Computed values

4H-SiC (space group P63mc), C on Si's site next to Sc on Si's site, 4H polytype, charge 0, spin 1/2, on the hexagonal site of Si and the quasi-cubic site of Si, about Cs symmetry, nucleus: C with 1 C at 1.41 Å, 2 Si at 1.91 Å and 1 Sc at 2.23 Å, 3.31 Å from the atom with the most spin by HSE06 -> carbon-13 contact hyperfine coupling 8.01 MHz, dipolar ¹³C hyperfine coupling constant T (A∥ = a_iso + 2T) 6.22 MHz, site spin magnetisation (Voronoi-cell integration) 0.058 electrons, spin-up minus spin-down s occupation in the atom's PAW sphere 0.002 electrons, atomic p spin population ρ_p (PAW sphere) 0.034 electrons